(110) face of rhodium with one copper atom incorporated substitutionally in its first atomic layer
functional: RPBE on rescaled rev-vdW-DF2 geometries
remark: the same calculation in rev-vdW-DF2 missed its lab check on pure metals
substitution energy of Cu for Rh relative to bulk Cu and bulk Rh: -0.25 eV
segregation energy ΔE_seg referenced to a like site 5.2 Å beneath the surface (negative values favour this site): -0.51 eV

Ag (#225), V(Ag) center, in the most stable geometry along its diffusion pathway
functional: PBEsol
remark: this method missed its lab check
isotropic elastic dipole (positive for lattice expansion): -3.9 eV

formation of adsorbed HCl from TiCl* and H*, leaving Ti*, on N/Ti-terminated TiN(100)
functional: harmonic transition-state theory on optB88-vdW//rev-vdW-DF2
remark: the same calculation in rev-vdW-DF2 missed its lab check on barriers; the saddle is only one stage's, and another may be higher; freeing the products takes more than this barrier; DFT didn't follow the whole path; a reactant or product has no intact minimum
log10 of the forward rate constant in site⁻¹ s⁻¹ at 200 °C and unit coverages: -9.0
log10 of the forward rate constant in site⁻¹ s⁻¹ at 300 °C and unit coverages: -4.9
log10 of the forward rate constant in site⁻¹ s⁻¹ at 400 °C and unit coverages: -2.1

loss of the CH3CH(CH3)O ligand from Ti(CH3CH(CH3)O)* to give Ti* + CH3CH(CH3)O* on the Al termination of Al3Ti(110)
functional: r²SCAN+rVV10//rev-vdW-DF2
remark: the same calculation in rev-vdW-DF2 missed its lab check; the program warned about an electronic state
ETS − EIS, with the adsorbed reactant as initial state: 1.07 eV

pristine am-InGaZnO4 surface, Cl atom (bonded to 2 Zn of the surface) of reacted SiMe3Cl (split into C3H9Si (on O) and Cl (on Zn)), 0.86 nm⁻² coverage
functional: r²SCAN ΔSCF on r²SCAN+rVV10 geometries
remark: not checked against measurements; one small patch, and a learned potential made the glass; other products may be lower
Cl 2p3/2 core-electron binding energy (CEBE) shift referenced to Cl attached to Si in an isolated Si(CH3)3Cl molecule: -0.65 eV
initial-state part of the Cl 2p3/2 shift (relative to Cl bonded to Si in gaseous SiMe3Cl): 0.91 eV
final-state (screening) part of the Cl 2p3/2 shift (relative to Cl bonded to Si in gaseous SiMe3Cl): -1.56 eV

a 5-layer stack of BN in Ab Bc Ab Bc Ab stacking, sites lettered from the bottom, anions in capitals
functional: HSE06 on r²SCAN+rVV10 geometries
remark: not checked against measurements
computed band gap: 5.7 eV

rutile GeO2 (#136), Ga(Ge)–V(O) pair, charge +1, atom: Ga with 5 O at 1.83 to 1.93 Å, part of the defect
functional: r²SCAN ΔSCF
remark: such values missed their lab check, which had only other elements
ΔEB(Ga 2p) relative to Ga_Ge (q = -1): 1.22 eV
initial-state Ga 2p binding-energy shift with respect to the Ga_Ge defect with charge -1: 1.31 eV
final-state relaxation contribution to the Ga 2p BE shift (reference: Ga on the Ge sublattice at charge -1): -0.09 eV

pristine Mo(110), reaction Hf(NMe2)4 → C8H23HfN4* + H* (by C-H scission; Hf(NMe2)4 = tetrakis(dimethylamido)hafnium) at a full inhibitor layer of aniline (bound by aniline → C6H6N* + ½ H2; 2.6 per nm²), in-plane cell area 1.54 nm²
functional: rev-vdW-DF2//r²SCAN+rVV10
remark: not checked against measurements; a product has no bond to the surface, and might desorb
reaction energy to the adsorbed products, relative to the separated reactants: 0.38 eV